Ta3Nb2C5 in Immm; PET-OMat-S (machine-learned potential); min. optical phonon freq. at Γ (imag. as negative) 87.05 1/cm
TiIrSi in Pnma, uniaxially strained by -0.5% along [001]; DFT (r2SCAN); unit-cell edge length a 6.271 Å; lattice parameter b 3.863 Å; c-axis lattice parameter 7.172 Å; density 10.25 g/cm^3; ⟨dNN⟩ 2.477 Å; minimum first-shell distance around Ti 2.683 Å